## Ru_3 on Si(100)-(2×1) fully terminated by H at one H per dimer atom, lowest-energy configuration found, surface reaction allowed
r2SCAN+rVV10 results
remark: this method missed its lab check; an atom lies within the surface; the lowest form lies wholly beneath the top layer; it reacts with the surface, and a lower structure may well be missing
binding energy per atom against isolated adatoms (positive if bound): 0.40 eV
energy per atom relative to the bulk metal: 1.27 eV